{"compound": "α-cristobalite SiO₂(101) surface with 4.9 single silanol groups per nm²", "system": "O atom (in AlCl3HHfO2; bonded to Al and Hf) of the adsorbed product of the step Al-O-H* + HfCl4 → Al-O-HfCl3* + HCl (earlier: AlMe3 monomer binds at O-H and loses Me as CH4, then H2O replaces the grafted group's Me with OH, releasing CH4 (twice)), surface coverage 0.61 nm⁻²", "method": "r2SCAN on r2SCAN+rVV10 geometries", "remark": "the product may have lower forms", "Bader charge on O in the ground state [e]": -1.34, "Bader charge on O in the core-hole state, including the charge of the hole [e]": -0.77, "Bader electron gain ΔN of the adsorbate in response to core ionization (overestimates the transferred charge)": 0.12}
{"compound": "monoclinic HfO₂(-111) hydroxylated to 2.3 bridged and 2.3 terminal OH groups/nm²", "system": "O atom (in CH3O3S; bonded to S) of reacted MeSO3H (split into CH3O3S (on Hf) and H (on O)), surface coverage 0.76 nm⁻²", "method": "r2SCAN on r2SCAN+rVV10 geometries", "remark": "other products may be lower", "Bader charge on O in the ground state [e]": -1.35, "Bader charge on O in the core-hole state, including the charge of the hole [e]": -0.74, "Bader electron gain ΔN of the adsorbate in response to core ionization (overestimates the transferred charge)": 0.14}